DFT results

bare W(110), one impact of a neutral 75 eV Ar atom, incident along the normal, aimed at a point 0.1 Å from the middle of the widest gap between the top atoms, on a line that passes 1.57 Å from W at the top and 1.73 Å from W at the top, slab at 0 K | r²SCAN+rVV10 on r²SCAN geometries (remark: not checked against measurements; an atom ended towards the impact's periodic image; a longer run might end differently; one trajectory, not a mean) | E_final − E_initial (relaxed slab + outgoing species at rest vs. untouched slab + free projectile): 3.66 eV
H-terminated Si(100)-(2×1) (one H per dimer atom), one impact of a neutral 50 eV Ar atom, incident at 75° from the normal, on a line that passes 1.98 Å from H 1.4 Å above the top and 1.01 Å from H 1.4 Å above the top, slab at 0 K | RPBE on r²SCAN geometries (remark: not checked against measurements; a longer run might end differently; one trajectory, not a mean) | E_final − E_initial (relaxed slab + outgoing species at rest vs. untouched slab + free projectile): 2.55 eV